First-principles data

Formula, System, Theory, Remark, Harmonic wavenumber of the band's lowest mode [cm-1], Harmonic wavenumber of the band's highest mode [cm-1], Harmonic wavenumber (as seen by a field normal to the surface) [cm-1], Harmonic wavenumber (as seen by a field parallel to the surface) [cm-1]
Q³ α-cristobalite SiO2(101) surface (4.9 SiOH nm⁻²), "band of the antisymmetric deformation of CH3 bonded to Si (6 modes per cell) at the reacting site before the step O-SiMe3* + ZrCl4 → O-ZrCl3* + SiMe3Cl (earlier: SiMe3(NMe2) binds at O-H and loses NMe2 as HNMe2), cell area 1.6 nm²", r2SCAN+rVV10, such values missed their lab check in r2SCAN+rVV10, 1434, 1465, 1460, 1448